Simulation summary

Task: estimate the optB86b-vdW result for the point defect Ga_Al in Pt7Al in Fm-3m, no. 225 (1 in 4).
Answer: density of states within about 0.4 eV of the Fermi level 0.996 states/eV per atom